Simulation summary

At the DFT-r2SCAN level, D022 Al₃Ti shows a volume of 15.7 Å³ per atom.
At the r2SCAN+rVV10 level, Ca4Hf5N8 (space group P-3m1) shows a volume of 13.6 Å³ per atom.
At the DFT-r2SCAN level, BaAu2Sc2O5 (space group P4/mmm) shows a volume of 14.8 Å³ per atom.
At the DFT-r2SCAN level, ReV₂Ti (space group Fm3̄m) shows a volume of 14.3 Å³ per atom.
According to r2SCAN+rVV10, Sn₃Sr₂Li (space group P6/mmm) has a volume of 30.2 Å³ per atom.
At the HSE06+D3 level, Zn₂P₂Se₆ (space group P3̄1c) shows a volume of 21.6 Å³ per atom.
According to DFT-r2SCAN, Zr₂LiS₄ (space group P2/m) has a volume of 20.4 Å³ per atom.
At the r2SCAN+rVV10 level, SnIBr (space group Imma) shows a volume of 38.3 Å³ per atom.